{"compound": "In6AlAs2Sb5", "space_group": "Cm", "system": "neutral missing In atom (site 3 of 6), 42-atom supercell", "method": "B3LYP", "remark": "doubtful: the moment doesn't fit the electron count, so bands are partly filled on this k-mesh", "calculated E_LUMO − E_HOMO [eV]": 0.000, "cell spin magnetic moment [Bohr magnetons]": 1.5, "maximum local spin moment [Bohr magnetons]": 0.117}
{"compound": "niobium diarsenide (NbAs2)", "space_group": "C2/m", "system": "Cu incorporated on the As sublattice (8-fold site), site fraction 1/24", "method": "DFT-r2SCAN", "calculated E_LUMO − E_HOMO [eV]": 0.000}